With mBEEF, we obtain for Sn substituting for Cu in Cu2O (Pn-3m) (1 in 16) (remark: doubtful: it includes the strain energy of another functional's geometry) an energy of substitution of 0.62 eV.